Computed values

r²SCAN+rVV10 gives RaSrBiI [R3m] a mean Bader charge on radium atoms of 1.35 e, a mean Bader charge on strontium atoms of 1.44 e, a mean Bader charge on bismuth atoms of -1.91 e and a mean Bader charge on iodine atoms of -0.88 e.